First-principles data

Crystal & Space group & Theory & Remark & ΔH$_f$ [eV per atom] \\
\hline
WMo$_3$S$_8$ & No. 63 & DFT (LDA) & doubtful: it includes the strain energy of another functional's geometry & -1.08 \\
SnHf$_2$Ge$_3$ & No. 119 & WC & doubtful: it includes the strain energy of another functional's geometry & 0.33 \\
SiSn & No. 221 & DFT (LDA) & - & 0.41 \\
V$_4$CP$_2$ & No. 189 & DFT-PBE & - & -0.78 \\